First-principles data

| crystal | system | method | remark | dissociation energy at 0 K [eV] |
|---|---|---|---|---|
| gas-phase dissociation TaO(OH)(OtBu)2⁻ (in loosely held pieces) → TaO(OtBu)2⁻ + OH | - | ωB97M-V//ωB97X-D3(BJ) | not checked against measurements; the ion is at best metastable | 4.40 |
| gas-phase dissociation SbH2(OtBu)⁺ → SbH(OtBu) + H⁺ | - | ωB97M-V//ωB97X-D3(BJ) | not checked against measurements; the ion is at best metastable | 7.51 |
| gas-phase dissociation CoFCl(tmeda)⁻ (in loosely held pieces) → CoF(tmeda)⁻ (as loosely held pieces) + Cl | tmeda: tetramethylethylenediamine | ωB97M-V//ωB97X-D3(BJ) | not checked against measurements | 5.10 |
| the gas-phase dissociation Ni(Me-amd)2⁻ → Ni(Me-amd) + Me-amd⁻ | Me-amd: N,N'-dimethylacetamidinato | ωB97M-V//ωB97X-D3(BJ) | not checked against measurements | 2.17 |
| gas-phase dissociation Zr(SiMe3)(OMe)3⁻ → Zr(OMe)3⁻ + SiMe3 | - | ωB97M-V//ωB97X-D3(BJ) | not checked against measurements; the ion is at best metastable; a dipole-bound anion wouldn't show in this basis | 2.28 |
| gas-phase dissociation Cu(nacnac)(OH2)⁺ → Cu(OH2) + nacnac⁺ (rearranged) | nacnac: N,N'-dimethyl-2,4-pentanediiminato | ωB97M-V//ωB97X-D3(BJ) | not checked against measurements; a structure keeps a stray imaginary mode | 1.96 |
| the gas-phase dissociation Zr(SiH3)(NMe2)3⁺ → Zr(NMe2)3 + SiH3⁺ | - | ωB97M-V//ωB97X-D3(BJ) | not checked against measurements | 3.61 |
| gas-phase dissociation GeF(hmds)⁺ → Ge(hmds) + F⁺ | hmds: bis(trimethylsilyl)amido | ωB97M-V//ωB97X-D3(BJ) | not checked against measurements | 14.61 |
| gas-phase dissociation P(NEtMe)2(OH)⁺ → P(NEtMe)2⁺ + OH | - | ωB97M-V//ωB97X-D3(BJ) | not checked against measurements | 2.29 |
| the gas-phase dissociation LaCl3(NMe3)⁻ → LaCl3⁻ + NMe3 | - | ωB97M-V//ωB97X-D3(BJ) | not checked against measurements | 0.58 |
| gas-phase dissociation GaH2(hmds)⁺ → GaH2⁺ + hmds | hmds: bis(trimethylsilyl)amido | ωB97M-V//ωB97X-D3(BJ) | not checked against measurements | 3.08 |
| gas-phase dissociation Co(vtms)(CO)(NO)⁺ (rearranged) → Co(vtms)(CO) + NO⁺ | vtms: vinyltrimethylsilane | ωB97M-V//ωB97X-D3(BJ) | not checked against measurements; spin-contaminated | 4.31 |